{"formula": "the Σ11 (113)[1-10] symmetric tilt grain boundary in fcc Ir", "case": "pulled along its normal at 0 K with the lateral lattice held, 22-site bicrystal 2.7 Å across at its narrowest with boundaries 13 Å apart, 450 eV cutoff", "xc": "DFT-r2SCAN", "remark": "not checked against measurements", "last normal stress before it first gives way [GPa]": 36.6}
{"formula": "interstitial N at the Σ5 (310)[001] symmetric tilt grain boundary in bcc Mo", "case": "one N atom per 0.31 nm² of boundary, pulled along its normal at 0 K with the lateral lattice held, 52-site bicrystal 5.2 Å across at its narrowest with boundaries 13 Å apart", "xc": "RPBE", "remark": "not checked against measurements", "last normal stress before it first gives way [GPa]": 16.8}